DFT results

Task: estimate the DD-PBE0 result for interstitial H in amorphous Sn-Zn oxide (Sn:Zn = 1:1) (155-atom sample no. 6, Fermi level at the conduction band minimum, against ½H2) (remark: a learned potential made the glass; not checked against measurements).
Answer: formation energy at the most stable site in charge state +1 -0.88 eV and minimum formation energy across sites in the -1 charge state, excluding non-hydride configurations at -1 0.62 eV

Q: What does HSE06 give for interstitial H in a non-crystalline In-Ga-Mg mixed oxide (In:Ga:Mg = 1:1:1 by moles of metal) (154-atom sample no. 2, Fermi level at the conduction band minimum, against ½H2) (remark: a learned potential made the glass; not checked against measurements)?
A: The formation energy at the most stable site in charge state +1 is -0.48 eV and the minimum formation energy across sites in the -1 charge state, excluding non-hydride configurations at -1 is 0.50 eV.

Q: What does DD-PBE0 give for H_i in a-Sn-Zn-O (Sn:Zn = 1:2) (154-atom sample no. 1, Fermi level at the conduction band minimum, against ½H2) (remark: a learned potential made the glass; not checked against measurements)?
A: The formation energy at the most stable site in charge state +1 is -0.83 eV and the minimum formation energy across sites in the -1 charge state, excluding non-hydride configurations at -1 is 0.02 eV.

Task: estimate the HISS result for an O vacancy in amorphous In-Ga oxide (In:Ga = 2:1) (180-atom sample no. 1, Fermi level at the conduction band minimum, against ½O2) (remark: a learned potential made the glass; not checked against measurements).
Answer: formation energy at the most stable site in charge state +2 2.23 eV